Calculated properties

We ran r2SCAN meta-GGA on Zr2Cu2GeSiP2 [P-4m2] and found that its density of states N(E) averaged over approximately EF ± 0.4 eV is 0.147 states/eV per atom.

We ran rev-vdW-DF2 on W3Mo3Al2 [Pmm2] and found that its density of states N(E) averaged over approximately EF ± 0.4 eV is 0.421 states/eV per atom.